## InGaZnO4 with an amorphous structure, In atom (bonded to 6 O at 2.11 to 2.28 Å), pristine, quenched model 5
HSE06 on r2SCAN geometries results
remark: such values missed their lab check, which had only other elements; a learned potential made the glass
¹¹⁵In quadrupolar coupling constant C_Q: -154 MHz

## amorphous In-Ga-Zn oxide (In:Ga:Zn = 2:2:1), In atom (bonded to 6 O at 2.08 to 2.61 Å), defect-free, quenched sample 8
r2SCAN meta-GGA results
remark: such values missed their lab check, which had only other elements; a learned potential made the glass
¹¹⁵In quadrupolar coupling constant C_Q: -204 MHz
quadrupolar asymmetry parameter η_Q: 0.89

## amorphous phase of In-Ga-Zn-O with 4:2:3 cation stoichiometry, In atom (bonded to 5 O; 3.58 Å from the defect) at an O vacancy (charge +2; the missing O was bonded to 1 Ga and 2 Zn; nearest metals Zn at 2.0 Å, Ga at 2.1 Å, Zn at 2.3 Å, In at 3.5 Å and Ga at 3.6 Å)
LAK on r2SCAN geometries results
remark: such values missed their lab check, which had only other elements; a learned potential made the glass
¹¹⁵In quadrupolar coupling constant C_Q: 235 MHz

## amorphous phase of In-Ga-Zn-O with 5:1:6 cation stoichiometry, In atom (bonded to 5 O; 3.82 Å from the defect) at an O vacancy (charge +2; the missing O was bonded to 2 In and 2 Zn; nearest metals Zn at 1.9 Å, In at 2.2 Å, In at 2.3 Å, Zn at 2.6 Å and Ga at 3.2 Å)
LAK on r2SCAN geometries results
remark: such values missed their lab check, which had only other elements; a learned potential made the glass
¹¹⁵In quadrupolar coupling constant C_Q: 282 MHz

## amorphous phase of In-Ga-Zn-O with 10:1:1 cation stoichiometry, In atom (bonded to 5 O; 3.51 Å from the defect) (the higher in coupling of 2 such) at interstitial H (charge +1; as a hydroxyl; nearest metals In at 2.5 Å, In at 2.7 Å, Zn at 2.7 Å, In at 2.9 Å and In at 3.1 Å)
HSE06 on r2SCAN geometries results
remark: such values missed their lab check, which had only other elements; a learned potential made the glass
¹¹⁵In quadrupolar coupling constant C_Q: 189 MHz

## amorphous In-Zn oxide (In:Zn = 5:1), In atom (bonded to 6 O; to 5 O without the defect; 3.98 Å from the defect) at interstitial H (charge +1; as a hydroxyl; nearest metals In at 2.4 Å, In at 2.5 Å, In at 2.6 Å, In at 2.8 Å and In at 3.3 Å)
LAK on r2SCAN geometries results
remark: such values missed their lab check, which had only other elements; a learned potential made the glass
¹¹⁵In quadrupolar coupling constant C_Q: 254 MHz

## amorphous phase of In-Ga-Zn-O with 3:1:2 cation stoichiometry, In atom (bonded to 4 O; 3.50 Å from the defect) at interstitial H (charge +1; as a hydroxyl; nearest metals Ga at 2.7 Å, In at 2.8 Å, In at 2.8 Å, In at 2.8 Å and Zn at 2.9 Å)
HSE06 on r2SCAN geometries results
remark: such values missed their lab check, which had only other elements; a learned potential made the glass; includes a lasting rearrangement of the glass
¹¹⁵In quadrupolar coupling constant C_Q: 196 MHz

## amorphous In-Ga-Zn oxide (In:Ga:Zn = 2:1:1), In atom (bonded to 6 O; 3.83 Å from the defect) at an O vacancy (charge +2; the missing O was bonded to 1 In, 1 Ga and 2 Zn; nearest metals Zn at 1.9 Å, Ga at 2.0 Å, In at 2.0 Å, Zn at 2.7 Å and Zn at 3.7 Å)
LAK on r2SCAN geometries results
remark: such values missed their lab check, which had only other elements; a learned potential made the glass; includes a lasting rearrangement of the glass
¹¹⁵In quadrupolar coupling constant C_Q: 168 MHz

## amorphous phase of In-Ga-Zn-O with 4:1:1 cation stoichiometry, In atom (bonded to 5 O; to 6 O without the defect; 2.33 Å from the defect) at an O vacancy (charge +2; the missing O was bonded to 3 In and 1 Ga; nearest metals In at 2.2 Å, In at 2.3 Å, In at 2.4 Å, Ga at 2.4 Å and In at 3.1 Å)
LAK on r2SCAN geometries results
remark: such values missed their lab check, which had only other elements; a learned potential made the glass; the sign means little, as η is near 1
¹¹⁵In quadrupolar coupling constant C_Q: 118 MHz

## amorphous phase of In-Ga-Zn-O with 2:1:2 cation stoichiometry, In atom (bonded to 5 O; 2.64 Å from the defect) at interstitial H (charge +1; as a hydroxyl; nearest metals Zn at 2.5 Å, Zn at 2.5 Å, Zn at 2.5 Å, In at 2.6 Å and In at 2.7 Å)
HSE06 on r2SCAN geometries results
remark: such values missed their lab check, which had only other elements; a learned potential made the glass; the structure isn't a minimum in HSE06
¹¹⁵In quadrupolar coupling constant C_Q: 263 MHz

## non-crystalline In-Ga oxide of metal composition In:Ga = 3:1, In atom (bonded to 5 O; 2.98 Å from the defect) at an O vacancy holding one H (charge -1; as H on metal; the missing O was bonded to 3 In and 1 Ga; nearest metals Ga at 1.3 Å, In at 1.7 Å, In at 2.6 Å, In at 2.6 Å and In at 3.7 Å)
HSE06 on r2SCAN geometries results
remark: such values missed their lab check, which had only other elements; a learned potential made the glass; metals trap two of the electrons, and in HSE06 such forms are almost never as stable as charge +1
¹¹⁵In quadrupolar coupling constant C_Q: 392 MHz

## non-crystalline In-Ga oxide of metal composition In:Ga = 1:1, In atom (bonded to 5 O and 1 H; to 6 O without the defect; 1.92 Å from the defect) at an O vacancy holding one H (charge +1; as H on metal; the missing O was bonded to 1 In and 3 Ga; nearest metals Ga at 1.8 Å, In at 2.0 Å, Ga at 2.5 Å, Ga at 2.7 Å and Ga at 3.0 Å)
LAK on r2SCAN geometries results
remark: such values missed their lab check, which had only other elements; a learned potential made the glass
¹¹⁵In quadrupolar coupling constant C_Q: -252 MHz

## amorphous In-Ga-Zn oxide (In:Ga:Zn = 1:2:1), In atom (bonded to 5 O at 2.05 to 2.28 Å), defect-free, quenched sample 4
r2SCAN with semicore states results
remark: such values missed their lab check, which had only other elements; a learned potential made the glass
¹¹⁵In quadrupolar coupling constant C_Q: -254 MHz